DFT results

Lu on Hf's site next to Ta on Hf's site in monoclinic HfO2 in P21/c (charge -1, spin 1/2, about C1 symmetry, nucleus: Hf with 7 O at 2.06 to 2.25 Å, 3.43 Å from the atom with the most spin) was studied in r²SCAN on HSE06 geometries, where its atomic spin population (Voronoi partitioning) equals 0.012 electrons. An ordered monolayer of the thiol C4H10S (R-SH → RS* + H*, R = butyl, H* on a surface anion) on clean AlN(10-10) (3.24 molecules per nm², 1 per cell) was studied in rev-vdW-DF2 (remark: this kind of calculation missed its lab check; such changes were mostly too negative), where its work function shift ΔΦ on coating (vacuum-level step, excluding band bending) equals -0.93 eV. Within B2GP-PLYP-D3(BJ)//ωB97X-D3(BJ), the gas-phase dissociative electron attachment e⁻ + NbCl4(OtBu) → NbCl3(OtBu)⁻ + Cl (remark: not checked against measurements) is found to have an Eth (thermochemical, 0 K) of 1.64 eV. The substitutional-interstitial Mg-C pair (Mg on the Mo site) in cubic Mo in #229 (108-site supercell) was studied in RPBE on rescaled r²SCAN geometries (remark: not checked against measurements; the interaction reaches far, so further shells and periodic images may matter; only an order of magnitude, with no vibrational entropy), where its log₁₀ K_pair at 100 °C (dilute-limit equilibrium ratio of pair concentration to the product of isolated-solute concentrations, all per host atom) equals 3.9 and its log₁₀ K_pair at 400 °C (dilute-limit equilibrium ratio of pair concentration to the product of isolated-solute concentrations, all per host atom) equals 2.6. N on S's site next to a vacancy of S in 2H-MoS2 in P63/mmc (2H polytype, at the measured lattice, charge -1, C3v symmetry, local vibrational mode: the highest of 2, 2-fold degenerate) was studied in HSE06, where its harmonic frequency equals 653 1/cm. an extra Co atom in amorphous WO3 (mean over cells' lowest sites) was studied in HSE06 on r²SCAN geometries (remark: not checked against measurements; a learned potential made the glass), where its trap level Et − Ev (2+/3+) equals 1.29 eV. The reaction O-V(NMe2)3* → O-VH(NMe2)2* + MeN=CH2 (β-hydride elimination; following O-H* + V(NMe2)4 → O-V(NMe2)3* + HNMe2; the grafted V is bonded to one O of the surface) on α-cristobalite SiO2(101) with 4.9 single silanols per nm² (1.63 nm² cell) was studied in r²SCAN+rVV10 (remark: the initial surface has a lower form; the reference surface isn't in its lowest form), where its ΔZPE of reaction (to separated products) equals -0.19 eV. Within r²SCAN+rVV10, Mo(CO)6 on Ge(100)-(2×1) where every dimer carries one OH on one atom and one H on the other, the OH always on the same side of the row (coverage 0.78 per nm², intact) (remark: not checked against measurements) is found to have an electronic adsorption energy ΔE_ads, exothermic negative of -0.60 eV. Within HSE06 on r²SCAN geometries, a Ga atom (bonded to 5 O at 1.87 to 2.09 Å) in amorphous In-Ga-Zn oxide (In:Ga:Zn = 3:1:1) (defect-free, quenched sample 7) (remark: such values missed their lab check; a learned potential made the glass) is found to have a ⁷¹Ga NMR quadrupolar coupling parameter C_Q of -27.9 MHz. Within PBEsol on rescaled r²SCAN geometries, oxygen hopping between interstitial positions in hexagonal TaB2 in #191 (remark: not checked against measurements; the real crystal is probably full of vacancies, unlike this ideal one; a lower path may have been missed) is found to have a diffusion barrier in the (001) plane without zero-point correction of 0.83 eV and an Em in the (001) plane (incl. r2SCAN ZPE) of 0.79 eV. Within PBEsol ΔSCF on r²SCAN geometries, the aluminum-vacancy pair (AlSi–VO) in zircon-type ZrSiO4 (charge +1, atom: Zr with 7 O at 2.02 to 2.28 Å, 2.3 Å from the defect) (remark: such values missed their lab check, which had only other elements) is found to have a ΔEB(Zr 3d) relative to the perfect crystal of 0.50 eV. Within r2SCAN, a Zn atom (bonded to 4 O; 3.92 Å from the defect) at interstitial H (charge -1; as a hydroxyl; nearest metals Ga at 2.2 Å, Ga at 2.5 Å, Zn at 2.6 Å, Zn at 2.6 Å and Zn at 2.9 Å) in amorphous GaZnO_x (Ga/Zn = 1/5) (remark: such values missed their lab check; a learned potential made the glass; it may ionize in a larger cell; metals trap two of the electrons, and in HSE06 such forms are almost never as stable as charge +1) is found to have a ⁶⁷Zn NQCC (C_Q) of 22.6 MHz and an electric field gradient asymmetry parameter of 0.46. Within RPBE at r²SCAN's lattice, the carbon-titanium pair (CSi–TiSi) in 4H-SiC (4H polytype, charge -1, C1 symmetry, local vibrational mode: the 2nd highest of 5, mostly of atoms other than the defect's C, in a phonon gap) (remark: its lab check passed, but had no case like this) is found to have a harmonic wavenumber for a supercell of 96 lattice sites with single-k-point sampling of 716 1/cm. The gallium-antimony pair (GaGe–SbGe) in argutite (GeO2) (charge 0) was studied in r2SCAN (remark: such values missed their lab check), where its defect-induced change in the 2p binding energy of one germanium atom 4.3 Å from the center of the defect (initial-state model, relative to the perfect crystal) equals -0.26 eV and its defect-induced change in the 2p binding energy of one germanium atom 4.4 Å from the center of the defect (initial-state model, relative to the perfect crystal) equals 0.18 eV. The complex of substitutional As_Si with off-centre F_Si in orthorhombic NiSi in #62 (MnP type structure, 96-site supercell, 2.76 Å apart, on lattice sites 3.16 Å apart, sharing 2 host neighbours, F beside 3 Ni) was studied in r2SCAN, where its minimum F-Ni distance equals 2.01 Å and its displacement of F from the ideal lattice site equals 0.55 Å. (0001)-oriented wurtzite Al0.86Sc0.14N between short-circuited vanadium-terminated VN(111) electrodes (8 cation planes thick, ordered alloy with zigzag chains of the rarer cation, rock-salt VN strained to fit the film, abrupt single-domain model, at the interface that the polarization points toward) was studied in r²SCAN+rVV10 (remark: not checked against measurements), where its interfacial N–V contact density (N in the film, V in the electrode) equals 1.6 per nm², its minimum distance between N in the film and V in the electrode equals 2.56 Å, its ⟨d⟩ of N(film)–V(electrode) contacts equals 2.56 Å, its interfacial Al–V contact density (Al in the film, V in the electrode) equals 23.0 per nm², its minimum distance between Al in the film and V in the electrode equals 2.66 Å and its ⟨d⟩ of Al(film)–V(electrode) contacts equals 2.91 Å.